DFT results

DFT (r2SCAN) predicts that orthorhombic GeTi3 [Cmcm] has a 11 component of the elastic stiffness tensor in Voigt notation of 173 GPa, a 12 component of the elastic stiffness tensor in Voigt notation of 100 GPa, a 13 component of the elastic stiffness tensor in Voigt notation of 100 GPa, a 22 component of the elastic stiffness tensor in Voigt notation of 180 GPa, a 23 component of the elastic stiffness tensor in Voigt notation of 86.6 GPa and a 33 component of the elastic stiffness tensor in Voigt notation of 230 GPa.
DFT (r2SCAN) gives Hf3MnRu2 [P4/mmm] a 11 component of the elastic stiffness tensor in Voigt notation of 328 GPa, a 12 component of the elastic stiffness tensor in Voigt notation of 82.9 GPa, a 13 component of the elastic stiffness tensor in Voigt notation of 80.2 GPa, a 33 component of the elastic stiffness tensor in Voigt notation of 289 GPa, a 44 component of the elastic stiffness tensor in Voigt notation of 82.4 GPa and a 66 component of the elastic stiffness tensor in Voigt notation of 82.3 GPa.
DFT (r2SCAN) gives trigonal BaCaPt2Zn2 [P-3m1] a 11 component of the elastic stiffness tensor in Voigt notation of 120 GPa, a 12 component of the elastic stiffness tensor in Voigt notation of 72.3 GPa, a 13 component of the elastic stiffness tensor in Voigt notation of 48.7 GPa, a 33 component of the elastic stiffness tensor in Voigt notation of 60.8 GPa, a 44 component of the elastic stiffness tensor in Voigt notation of 27.4 GPa and a 14 component of the elastic stiffness tensor in Voigt notation of 0.7 GPa.
DFT (r2SCAN) predicts that orthorhombic Al3CaNi2 [Cmcm] has a 11 component of the elastic stiffness tensor in Voigt notation of 97.4 GPa, a 12 component of the elastic stiffness tensor in Voigt notation of 85.1 GPa, a 13 component of the elastic stiffness tensor in Voigt notation of 48.7 GPa, a 22 component of the elastic stiffness tensor in Voigt notation of 175 GPa, a 23 component of the elastic stiffness tensor in Voigt notation of 55.1 GPa and a 33 component of the elastic stiffness tensor in Voigt notation of 220 GPa.
DFT (r2SCAN) predicts that tetragonal Al9CaIr2 [I41/amd] has a 11 component of the elastic stiffness tensor in Voigt notation of 207 GPa, a 12 component of the elastic stiffness tensor in Voigt notation of 74.4 GPa, a 13 component of the elastic stiffness tensor in Voigt notation of 72.8 GPa, a 33 component of the elastic stiffness tensor in Voigt notation of 211 GPa, a 44 component of the elastic stiffness tensor in Voigt notation of 44.6 GPa and a 66 component of the elastic stiffness tensor in Voigt notation of 49.2 GPa.
r²SCAN+rVV10 predicts that tetragonal Bi4SbY5 [I4/m] has a 16 component of the elastic stiffness tensor in Voigt notation of 18.9 GPa.
DFT (r2SCAN) gives tetragonal AgLa2NRu [P4/mmm] a 11 component of the elastic stiffness tensor in Voigt notation of 158 GPa, a 12 component of the elastic stiffness tensor in Voigt notation of 47.6 GPa, a 13 component of the elastic stiffness tensor in Voigt notation of 60.7 GPa, a 33 component of the elastic stiffness tensor in Voigt notation of 319 GPa, a 44 component of the elastic stiffness tensor in Voigt notation of 27.3 GPa and a 66 component of the elastic stiffness tensor in Voigt notation of 27.9 GPa.
DFT (r2SCAN) gives tetragonal Fe4MnZr5 [P4/mmm] a 11 component of the elastic stiffness tensor in Voigt notation of 215 GPa, a 12 component of the elastic stiffness tensor in Voigt notation of 57.5 GPa, a 13 component of the elastic stiffness tensor in Voigt notation of 72.2 GPa, a 33 component of the elastic stiffness tensor in Voigt notation of 158 GPa, a 44 component of the elastic stiffness tensor in Voigt notation of 37.3 GPa and a 66 component of the elastic stiffness tensor in Voigt notation of 35.6 GPa.
DFT (r2SCAN) gives rhombohedral Al12GaZn6 [R-3] a 11 component of the elastic stiffness tensor in Voigt notation of 127 GPa, a 12 component of the elastic stiffness tensor in Voigt notation of 68.8 GPa, a 13 component of the elastic stiffness tensor in Voigt notation of 66.4 GPa, a 33 component of the elastic stiffness tensor in Voigt notation of 139 GPa, a 44 component of the elastic stiffness tensor in Voigt notation of 34.7 GPa and a 14 component of the elastic stiffness tensor in Voigt notation of 1.1 GPa.
r²SCAN+rVV10 predicts that monoclinic MoO3 [Pc] has a 46 component of the elastic stiffness tensor in Voigt notation of 7.4 GPa.
DFT (r2SCAN) predicts that La2Mg4IrPd [Amm2] has a 44 component of the elastic stiffness tensor in Voigt notation of 19.8 GPa, a 55 component of the elastic stiffness tensor in Voigt notation of 33.0 GPa and a 66 component of the elastic stiffness tensor in Voigt notation of 51.3 GPa.
DFT (r2SCAN) gives CaMg2Au [Cmcm] a 11 component of the elastic stiffness tensor in Voigt notation of 67.2 GPa, a 12 component of the elastic stiffness tensor in Voigt notation of 36.9 GPa, a 13 component of the elastic stiffness tensor in Voigt notation of 41.6 GPa, a 22 component of the elastic stiffness tensor in Voigt notation of 67.8 GPa, a 23 component of the elastic stiffness tensor in Voigt notation of 26.0 GPa and a 33 component of the elastic stiffness tensor in Voigt notation of 77.3 GPa.
DFT (r2SCAN) gives orthorhombic Au4In2Y3 [Amm2] a 11 component of the elastic stiffness tensor in Voigt notation of 110 GPa, a 12 component of the elastic stiffness tensor in Voigt notation of 78.2 GPa, a 13 component of the elastic stiffness tensor in Voigt notation of 77.5 GPa, a 22 component of the elastic stiffness tensor in Voigt notation of 151 GPa, a 23 component of the elastic stiffness tensor in Voigt notation of 74.2 GPa and a 33 component of the elastic stiffness tensor in Voigt notation of 146 GPa.
r²SCAN+rVV10 predicts that monoclinic NSn2Sr2 [P21/m] has a 11 component of the elastic stiffness tensor in Voigt notation of 104 GPa, a 12 component of the elastic stiffness tensor in Voigt notation of 25.2 GPa, a 13 component of the elastic stiffness tensor in Voigt notation of 29.6 GPa, a 22 component of the elastic stiffness tensor in Voigt notation of 95.6 GPa, a 23 component of the elastic stiffness tensor in Voigt notation of 20.0 GPa and a 33 component of the elastic stiffness tensor in Voigt notation of 64.4 GPa.
DFT (r2SCAN) gives SrC2O4·H2O [P-1] a 11 component of the elastic stiffness tensor in Voigt notation of 96.9 GPa, a 12 component of the elastic stiffness tensor in Voigt notation of 45.1 GPa, a 13 component of the elastic stiffness tensor in Voigt notation of 28.4 GPa, a 22 component of the elastic stiffness tensor in Voigt notation of 77.5 GPa, a 23 component of the elastic stiffness tensor in Voigt notation of 13.3 GPa and a 33 component of the elastic stiffness tensor in Voigt notation of 63.8 GPa.
DFT (r2SCAN) gives MgNiIrIn [F-43m] a 11 component of the elastic stiffness tensor in Voigt notation of 168 GPa, a 12 component of the elastic stiffness tensor in Voigt notation of 132 GPa and a 44 component of the elastic stiffness tensor in Voigt notation of 93.8 GPa.
DFT (r2SCAN) predicts that Fe2NiB [I-4] has a 16 component of the elastic stiffness tensor in Voigt notation of 31.8 GPa.
DFT (r2SCAN) predicts that monoclinic BaMoN3 [C2/m] has a 44 component of the elastic stiffness tensor in Voigt notation of 49.6 GPa, a 55 component of the elastic stiffness tensor in Voigt notation of 43.2 GPa, a 66 component of the elastic stiffness tensor in Voigt notation of 38.3 GPa, a 15 component of the elastic stiffness tensor in Voigt notation of -14.0 GPa, a 25 component of the elastic stiffness tensor in Voigt notation of 3.9 GPa and a 35 component of the elastic stiffness tensor in Voigt notation of -1.3 GPa.
DFT (r2SCAN) gives triclinic IrSe2Te [P1] a 45 component of the elastic stiffness tensor in Voigt notation of -2.1 GPa, a 46 component of the elastic stiffness tensor in Voigt notation of 2.3 GPa and a 56 component of the elastic stiffness tensor in Voigt notation of -0.6 GPa.
DFT (r2SCAN) predicts that hexagonal Cu2Mg3Y3Zn [P-62m] has a 11 component of the elastic stiffness tensor in Voigt notation of 88.2 GPa, a 12 component of the elastic stiffness tensor in Voigt notation of 39.8 GPa, a 13 component of the elastic stiffness tensor in Voigt notation of 54.5 GPa, a 33 component of the elastic stiffness tensor in Voigt notation of 77.7 GPa and a 44 component of the elastic stiffness tensor in Voigt notation of 44.5 GPa.
r²SCAN+rVV10 predicts that monoclinic CuH2O6PbS [P21/m] has a 44 component of the elastic stiffness tensor in Voigt notation of 20.8 GPa, a 55 component of the elastic stiffness tensor in Voigt notation of 20.4 GPa, a 66 component of the elastic stiffness tensor in Voigt notation of 8.4 GPa, a 15 component of the elastic stiffness tensor in Voigt notation of -0.6 GPa, a 25 component of the elastic stiffness tensor in Voigt notation of 6.8 GPa and a 35 component of the elastic stiffness tensor in Voigt notation of 6.8 GPa.
DFT (r2SCAN) gives monoclinic Ba3O6Sb [P21/c] a 44 component of the elastic stiffness tensor in Voigt notation of 31.4 GPa, a 55 component of the elastic stiffness tensor in Voigt notation of 26.4 GPa, a 66 component of the elastic stiffness tensor in Voigt notation of 42.0 GPa, a 15 component of the elastic stiffness tensor in Voigt notation of -8.1 GPa, a 25 component of the elastic stiffness tensor in Voigt notation of 14.4 GPa and a 35 component of the elastic stiffness tensor in Voigt notation of -10.3 GPa.
DFT (r2SCAN) gives tetragonal In2Pd9Zn [P4/mmm] a 11 component of the elastic stiffness tensor in Voigt notation of 182 GPa, a 12 component of the elastic stiffness tensor in Voigt notation of 152 GPa, a 13 component of the elastic stiffness tensor in Voigt notation of 158 GPa, a 33 component of the elastic stiffness tensor in Voigt notation of 178 GPa, a 44 component of the elastic stiffness tensor in Voigt notation of 65.9 GPa and a 66 component of the elastic stiffness tensor in Voigt notation of 62.3 GPa.
DFT (r2SCAN) gives trigonal HfN3Sc2 [P-3m1] a 11 component of the elastic stiffness tensor in Voigt notation of 478 GPa, a 12 component of the elastic stiffness tensor in Voigt notation of 111 GPa, a 13 component of the elastic stiffness tensor in Voigt notation of 112 GPa, a 33 component of the elastic stiffness tensor in Voigt notation of 466 GPa, a 44 component of the elastic stiffness tensor in Voigt notation of 179 GPa and a 14 component of the elastic stiffness tensor in Voigt notation of 2.2 GPa.
DFT (r2SCAN) predicts that orthorhombic Cu4Er3Ge4 [Immm] has a 11 component of the elastic stiffness tensor in Voigt notation of 215 GPa, a 12 component of the elastic stiffness tensor in Voigt notation of 74.1 GPa, a 13 component of the elastic stiffness tensor in Voigt notation of 54.7 GPa, a 22 component of the elastic stiffness tensor in Voigt notation of 193 GPa, a 23 component of the elastic stiffness tensor in Voigt notation of 58.5 GPa and a 33 component of the elastic stiffness tensor in Voigt notation of 222 GPa.
r²SCAN+rVV10 predicts that monoclinic Ag2F8Ge [C2/m] has a 11 component of the elastic stiffness tensor in Voigt notation of 150 GPa, a 12 component of the elastic stiffness tensor in Voigt notation of 22.1 GPa, a 13 component of the elastic stiffness tensor in Voigt notation of 28.5 GPa, a 22 component of the elastic stiffness tensor in Voigt notation of 129 GPa, a 23 component of the elastic stiffness tensor in Voigt notation of 49.2 GPa and a 33 component of the elastic stiffness tensor in Voigt notation of 91.9 GPa.
DFT (r2SCAN) gives orthorhombic BaOSZn [Cmcm] a 11 component of the elastic stiffness tensor in Voigt notation of 136 GPa, a 12 component of the elastic stiffness tensor in Voigt notation of 56.1 GPa, a 13 component of the elastic stiffness tensor in Voigt notation of 22.2 GPa, a 22 component of the elastic stiffness tensor in Voigt notation of 101 GPa, a 23 component of the elastic stiffness tensor in Voigt notation of 30.7 GPa and a 33 component of the elastic stiffness tensor in Voigt notation of 149 GPa.
DFT (r2SCAN) predicts that monoclinic CuO8TmW2 [P2/c] has a 46 component of the elastic stiffness tensor in Voigt notation of 13.1 GPa.
DFT (r2SCAN) gives monoclinic Ho(CH3ON)2(HCO2)3 [C2] a 11 component of the elastic stiffness tensor in Voigt notation of 82.3 GPa, a 12 component of the elastic stiffness tensor in Voigt notation of 32.7 GPa, a 13 component of the elastic stiffness tensor in Voigt notation of 29.3 GPa, a 22 component of the elastic stiffness tensor in Voigt notation of 45.2 GPa, a 23 component of the elastic stiffness tensor in Voigt notation of 26.4 GPa and a 33 component of the elastic stiffness tensor in Voigt notation of 68.8 GPa.
DFT (r2SCAN) predicts that monoclinic Ag2Cu2La3 [C2/m] has a 11 component of the elastic stiffness tensor in Voigt notation of 75.2 GPa, a 12 component of the elastic stiffness tensor in Voigt notation of 54.2 GPa, a 13 component of the elastic stiffness tensor in Voigt notation of 44.3 GPa, a 22 component of the elastic stiffness tensor in Voigt notation of 67.6 GPa, a 23 component of the elastic stiffness tensor in Voigt notation of 49.8 GPa and a 33 component of the elastic stiffness tensor in Voigt notation of 76.5 GPa.
DFT (r2SCAN) gives cubic As6Ir7Mg4 [Im-3m] a 11 component of the elastic stiffness tensor in Voigt notation of 272 GPa, a 12 component of the elastic stiffness tensor in Voigt notation of 124 GPa and a 44 component of the elastic stiffness tensor in Voigt notation of 69.6 GPa.
DFT (r2SCAN) predicts that orthorhombic AgTi5 [Cmmm] has a 11 component of the elastic stiffness tensor in Voigt notation of 155 GPa, a 12 component of the elastic stiffness tensor in Voigt notation of 95.3 GPa, a 13 component of the elastic stiffness tensor in Voigt notation of 93.7 GPa, a 22 component of the elastic stiffness tensor in Voigt notation of 141 GPa, a 23 component of the elastic stiffness tensor in Voigt notation of 99.0 GPa and a 33 component of the elastic stiffness tensor in Voigt notation of 151 GPa.